DFT results

We ran HSE06@PBE on the V_Hf^{0} defect (site 1 of 2) in ordered HfGe0.5Si0.5O4 in No. 119 (36 atoms/cell) (remark: doubtful: the cell, or its vacuum, may be too small for this result) and found that its calculated maximum bandgap in the neighbourhood of the Fermi energy is 3.171 eV and its calculated HOMO-LUMO gap is 3.171 eV.
When the V_Si^{0} defect in carborundum in No. 139 ((001)-oriented, in-plane biaxial strain of +2%, supercell size 32 atoms) is calculated with PBE, the density of states within about 0.4 eV of the Fermi energy is 0.249 states/eV per atom.